the gas-phase dissociation TaF5(NMe3)⁺ (in loosely held pieces) → TaF4(NMe3)⁺ + F by ωB97M-V//ωB97X-D3(BJ) (remark: not checked against measurements) -> dissociation energy at 0 K 3.48 eV
gas-phase reaction InH2(tBu) → InH3 + Me2C=CH2 by ωB97M(2)//PBE0-D3(BJ) (remark: not checked against measurements) -> reaction enthalpy at 298 K 71.7 kJ/mol